{"formula": "La2ZrTiSi2", "sg": "No. 115", "xc": "PBEsol+DMFT", "largest lasting moment of a d shell in the paramagnet [μB]": 0.409, "largest instantaneous moment of a d shell [μB]": 1.657, "mass enhancement of the quasiparticles": 1.119}
{"formula": "CoNiGa2", "sg": "P4/mmm", "case": "1 + 1 superlattice", "xc": "PBEsol+DMFT", "largest lasting moment of a d shell in the paramagnet [μB]": 0.186, "largest instantaneous moment of a d shell [μB]": 1.376, "mass enhancement of the quasiparticles": 1.350}
{"formula": "CaRhO", "sg": "P42/mmc", "xc": "PBEsol+DMFT", "largest lasting moment of a d shell in the paramagnet [μB]": 0.262, "largest instantaneous moment of a d shell [μB]": 1.158, "mass enhancement of the quasiparticles": 1.374}
{"formula": "TaTiW2", "sg": "No. 123", "case": "1/1 superlattice", "xc": "PBEsol+DMFT", "largest lasting moment of a d shell in the paramagnet [μB]": 0.140, "largest instantaneous moment of a d shell [μB]": 1.589, "mass enhancement of the quasiparticles": 1.048}
{"formula": "Mn2FePb3", "sg": "No. 65", "xc": "PBEsol+DMFT", "largest lasting moment of a d shell in the paramagnet [μB]": 2.913, "largest instantaneous moment of a d shell [μB]": 3.208}
{"formula": "NbRuO4", "sg": "Pmn21", "case": "2 + 2 superlattice", "xc": "PBEsol+DMFT", "largest lasting moment of a d shell in the paramagnet [μB]": 0.347, "largest instantaneous moment of a d shell [μB]": 1.384, "mass enhancement of the quasiparticles": 1.521}
{"formula": "VCuIn", "sg": "No. 129", "xc": "PBEsol+DMFT", "largest lasting moment of a d shell in the paramagnet [μB]": 0.306, "largest instantaneous moment of a d shell [μB]": 1.941, "mass enhancement of the quasiparticles": 1.284}
{"formula": "Ti2ZnN", "sg": "No. 63", "xc": "PBEsol+DMFT", "largest lasting moment of a d shell in the paramagnet [μB]": 0.172, "largest instantaneous moment of a d shell [μB]": 1.641, "mass enhancement of the quasiparticles": 1.201}
{"formula": "Co3Ga", "sg": "No. 139", "xc": "PBEsol+DMFT", "largest lasting moment of a d shell in the paramagnet [μB]": 0.859, "largest instantaneous moment of a d shell [μB]": 1.606, "mass enhancement of the quasiparticles": 2.146}
{"formula": "Cr2Ga", "sg": "No. 139", "xc": "PBEsol+DMFT", "largest lasting moment of a d shell in the paramagnet [μB]": 0.264, "largest instantaneous moment of a d shell [μB]": 1.968, "mass enhancement of the quasiparticles": 1.354}
{"formula": "Mn2Al4GaGe", "sg": "P-6m2", "case": "1 + 1 superlattice", "xc": "PBEsol+DMFT", "largest lasting moment of a d shell in the paramagnet [μB]": 0.921, "largest instantaneous moment of a d shell [μB]": 2.078, "mass enhancement of the quasiparticles": 1.665}
{"formula": "CrMoP2", "sg": "No. 187", "case": "2/2 superlattice", "xc": "PBEsol+DMFT", "largest lasting moment of a d shell in the paramagnet [μB]": 0.348, "largest instantaneous moment of a d shell [μB]": 1.961, "mass enhancement of the quasiparticles": 1.286}
{"formula": "V2SiGeO4", "sg": "No. 166", "case": "1/1 superlattice", "xc": "PBEsol+DMFT", "largest lasting moment of a d shell in the paramagnet [μB]": 1.087, "largest instantaneous moment of a d shell [μB]": 1.967, "mass enhancement of the quasiparticles": 2.503}
{"formula": "Ni2In3", "sg": "No. 164", "xc": "PBEsol+DMFT", "largest lasting moment of a d shell in the paramagnet [μB]": 0.033, "largest instantaneous moment of a d shell [μB]": 0.952, "mass enhancement of the quasiparticles": 1.213}
{"formula": "Ni3GaTe2", "case": "two-dimensional crystal, double layer, interlayer rotation 180°, Te–Te eclipsed across the interface", "xc": "PBEsol+DMFT", "largest lasting moment of a d shell in the paramagnet [μB]": 0.087, "largest instantaneous moment of a d shell [μB]": 0.998, "mass enhancement of the quasiparticles": 1.311}
{"formula": "Ti4GaCuZn6", "sg": "P2/c", "case": "2 + 2 superlattice", "xc": "PBEsol+DMFT", "largest lasting moment of a d shell in the paramagnet [μB]": 0.760, "largest instantaneous moment of a d shell [μB]": 1.841, "mass enhancement of the quasiparticles": 1.586}
{"formula": "L12 TiIr3", "xc": "PBEsol+DMFT", "largest lasting moment of a d shell in the paramagnet [μB]": 0.055, "largest instantaneous moment of a d shell [μB]": 1.565, "mass enhancement of the quasiparticles": 1.015}
{"formula": "CoNiAlSi2", "sg": "No. 10", "case": "1/1 superlattice", "xc": "PBEsol+DMFT", "largest lasting moment of a d shell in the paramagnet [μB]": 0.055, "largest instantaneous moment of a d shell [μB]": 1.288, "mass enhancement of the quasiparticles": 1.139}
{"formula": "TaCo2", "sg": "Fd-3m", "xc": "PBEsol+DMFT", "largest lasting moment of a d shell in the paramagnet [μB]": 0.232, "largest instantaneous moment of a d shell [μB]": 1.477, "mass enhancement of the quasiparticles": 1.365}
{"formula": "TiTa", "sg": "No. 59", "xc": "PBEsol+DMFT", "largest lasting moment of a d shell in the paramagnet [μB]": 0.199, "largest instantaneous moment of a d shell [μB]": 1.657, "mass enhancement of the quasiparticles": 1.137}
{"formula": "Ni5CuIn2", "sg": "No. 166", "xc": "PBEsol+DMFT", "largest lasting moment of a d shell in the paramagnet [μB]": 0.254, "largest instantaneous moment of a d shell [μB]": 1.020, "mass enhancement of the quasiparticles": 1.600}
{"formula": "Hf3Zr3FeSe2", "sg": "P-62m", "case": "1 + 1 superlattice", "xc": "PBEsol+DMFT", "largest lasting moment of a d shell in the paramagnet [μB]": 0.276, "largest instantaneous moment of a d shell [μB]": 1.748, "mass enhancement of the quasiparticles": 1.089}
{"formula": "Cr2TiSe4", "sg": "No. 12", "xc": "PBEsol+DMFT", "largest lasting moment of a d shell in the paramagnet [μB]": 3.572, "largest instantaneous moment of a d shell [μB]": 3.758}
{"formula": "Hf2RhAu3", "sg": "No. 99", "xc": "PBEsol+DMFT", "largest lasting moment of a d shell in the paramagnet [μB]": 0.094, "largest instantaneous moment of a d shell [μB]": 1.189, "mass enhancement of the quasiparticles": 1.045}